Simulation summary

CCSD(T)//ωB97X-D3(BJ) predicts that the gas-phase dissociative ionization e⁻ + MeCHO → HCO⁺ + CH3 + 2 e⁻ (parent molecule: acetaldehyde) has a thermodynamic threshold energy at 0 K of 11.67 eV.
CCSD(T)//ωB97X-D3(BJ) gives the gas-phase ion-pair formation e⁻ + nPrCOOH → CH3CH2CH2CO⁺ + OH⁻ + e⁻ (parent molecule: butyric acid) (remark: not checked against measurements) a thermodynamic threshold energy at 0 K of 9.48 eV.
B2GP-PLYP-D3(BJ)//ωB97X-D3(BJ) predicts that the gas-phase ion-pair formation e⁻ + MoO(Me-amd)2 → MoO(Me-amd)⁺ + Me-amd⁻ + e⁻ (Me-amd: N,N'-dimethylacetamidinato) (remark: not checked against measurements) has a thermodynamic threshold energy at 0 K of 9.33 eV.
B2GP-PLYP-D3(BJ)//ωB97X-D3(BJ) gives the gas-phase dissociative electron attachment e⁻ + GeH3Me → GeH2Me + H⁻ (remark: not checked against measurements) a thermodynamic threshold energy at 0 K of 3.03 eV.